Calculated properties

Ba3CaSe4 in P4/mmm / MS2 (remark: doubtful: it includes the strain energy of another functional's geometry) / formation energy: -2.12 eV per atom
InAl3P2As2 in R3m / MACE-MPA-0 (machine-learned potential) / formation energy: -0.45 eV per atom
orthorhombic CuV₂Ge in Ama2, orthorhombic / SevenNet-0 (machine-learned potential) / formation energy: -0.09 eV per atom
tetragonal Ti₄N₅ in I4/m, tetragonal / PET-OMAD-S (machine-learned potential) / formation energy: -1.70 eV per atom